Calculated properties

Calculations on Ti₃Zr₅N₈ [P2/m] with DFT-r2SCAN yield a density of states within about 0.4 eV of the Fermi level of 0.372 states/eV per atom.
With DFT-r2SCAN, we obtain for Zn₆Pd₃La₂ [P-62m] a density of states within about 0.4 eV of the Fermi level of 0.477 states/eV per atom.
Calculations on a neutral Al-on-Cu antisite in Al₅Cu₂ [R-3m] (49-site supercell) with rev-vdW-DF2 yield a density of states within about 0.4 eV of the Fermi level of 0.347 states/eV per atom.
Calculations on an As atom occupying a Te lattice site (site 3 of 3) in Nb₂Hf₂S₅Te₃ [Pm] (site fraction 1/6) with HSE06+D3(BJ) yield a density of states within about 0.4 eV of the Fermi level of 0.326 states/eV per atom.
With DFT-PBEsol, we obtain for Pt6AuCu5 [Immm] a density of states within about 0.4 eV of the Fermi level of 1.053 states/eV per atom, a shear modulus (Hill average) of 61.80 GPa, a Young's modulus (Hill average) of 169.9 GPa, a Poisson's ratio (Hill average) of 0.375, a longitudinal speed of sound in a polycrystal of 4.261 km/s and a transverse speed of sound in a polycrystal of 1.908 km/s.
Calculations on Nb4ZnSi [P4/mcc] with r2SCAN+D3(BJ) yield a density of states within about 0.4 eV of the Fermi level of 0.658 states/eV per atom.
With DFT (LDA), we obtain for a neutral Ge interstitial in Ca2FeIr4Ge3 [P-4m2] (30-atom cell) (remark: not the ground state) a density of states within about 0.4 eV of the Fermi level of 0.530 states/eV per atom, a spin polarisation near the Fermi level of -17.69 %, a net spin moment of the cell of 6.933 μB and a largest spin moment on one atom of 2.706 μB.
Calculations on a Ge atom occupying a Sb lattice site (site 2 of 2) in ScY₅Sb₆ [C2/m] (site fraction 1/18) with BLYP yield a density of states within about 0.4 eV of the Fermi level of 0.198 states/eV per atom.
With DFT-PBEsol, we obtain for a Zn atom occupying an Au lattice site (8-fold site) in Ag₂Au₉Sr₃ [C2/m] (site fraction 1/18) a density of states within about 0.4 eV of the Fermi level of 0.303 states/eV per atom.
Calculations on Sn₂Zr₃Sc [P-4m2] with r2SCAN+SOC yield a density of states within about 0.4 eV of the Fermi level of 0.806 states/eV per atom.
With DFT-r2SCAN, we obtain for a neutral Sc-on-Pt antisite in ScPtAl [Pnma] (24-atom cell) a density of states within about 0.4 eV of the Fermi level of 0.551 states/eV per atom.
With AM05, we obtain for a Sb atom occupying a Bi lattice site in BiCu₂O₄ [C2/c] (site fraction 1/4) a density of states within about 0.4 eV of the Fermi level of 0.464 states/eV per atom, a spin polarisation near the Fermi level of 2.84 %, a net spin moment of the cell of 2.029 μB and a largest spin moment on one atom of 0.318 μB.